Ta4TiTl3 in Cmmm by PBEsol → mean separation ⟨d⟩ between tantalum and its 12 closest neighbors 3.014 angstrom
Ta3VPt12 in Fmm2 by r2SCAN → mean separation ⟨d⟩ between tantalum and its 12 closest neighbors 2.794 angstrom
TaTi₃Co₁₂ in Immm, No. 71 by PBEsol → mean separation ⟨d⟩ between tantalum and its 12 closest neighbors 2.545 angstrom
TaNb3Ni8Cu4 in Fmm2 by r2SCAN → mean separation ⟨d⟩ between tantalum and its 12 closest neighbors 2.604 angstrom